compound, symmetry, method, remark, d_avg (Sn site to first-shell neighbours) [Å]
Al8C3Sn3, "C2/m, #12", PBEsol, -, 2.755
SSeSn2Te2, "P3m1, #156", PBE+D3(BJ), doubtful: the result may have an error that comes from the set-up or the analysis, 2.792